First-principles data

face-centered cubic Ag (111)/hexagonal Al5C3N (0001) interface | r²SCAN+rVV10 (remark: this method failed a lab check: work of separation) | work of separation (WoS): 0.953 J/m^2
Pm-3m NbO(100) on I4/mmm In(001) | r²SCAN+rVV10 | work of separation (WoS): 2.47 J/m^2 | d_min (film–substrate): 2.87 angstrom | contact potential difference: -1.12 eV
Sc4O4Se3 in Amm2, No. 38 | DD-RSH-CAM with spin-orbit coupling | calculated excess of the smallest direct bandgap over the fundamental bandgap at the DD-RSH-CAM level: 0.00 eV
Re (0001)/MgF2 (110) | r²SCAN+rVV10 (remark: this method failed a lab check: a work of adhesion's change between two substrates) | interfacial cleavage energy: 0.650 J/m^2 | work of adhesion (lesser of the work of separation and twice the metal surface energy): 0.649 J/m^2 | θ_c: 143 deg
tetragonal Sn (100) contact on cubic InP (110) | r²SCAN+rVV10 with HSE06 band edges (remark: this method failed a lab check: a barrier's change between two metals on one substrate) | Schottky barrier Φ_n: 0.443 eV | Schottky barrier Φ_p: 0.939 eV [experimental value: Sn on InP: Schottky barrier for electrons 0.35 eV (300 K, n-type, highest reported value)]
cubic Ir (100)/monoclinic Ga2O3 (100) interface | r²SCAN+rVV10 (remark: this method failed a lab check: work of separation) | work of separation (WoS): 1.12 J/m^2
zircon-type YVO4 (100)/rhombohedral RbHoS2 (0001) interface | r²SCAN+rVV10 | work of separation (WoS): 0.314 J/m^2 | d_min (film–substrate): 2.91 angstrom | interface dipole: 2.86 eV
tetragonal CuGaS2 (101)/monoclinic In2Ge2O7 (010) heterojunction | r²SCAN+rVV10 with HSE06 band edges | valence band offset E_v(film) − E_v(substrate): 2.38 eV | conduction band offset E_c(film) − E_c(substrate): 0.688 eV
F-43m ZnS(110) on P4/nmm Bi2OS2(001) | r²SCAN+rVV10 | work of separation (WoS): 0.300 J/m^2 | d_min (film–substrate): 2.53 angstrom | interface dipole: 0.436 eV
MoSi2-type OsAl2 (001)/tetragonal Ba2HfS4 (001) heterojunction | r²SCAN+rVV10 with HSE06 band edges | valence band offset E_v(film) − E_v(substrate): 1.33 eV | conduction band offset E_c(film) − E_c(substrate): 0.743 eV
tetragonal Sn (100)/WC-type ZrTe (11-20) interface, fit 2 | r²SCAN+rVV10 | work of separation (WoS): 1.26 J/m^2 | d_min (film–substrate): 2.99 angstrom | contact potential difference: 0.405 eV
Fm-3m Au(110) on Cmc21 Sr2Nb2O7(010) | r²SCAN+rVV10 (remark: this method failed a lab check: work of separation) | work of separation (WoS): 0.673 J/m^2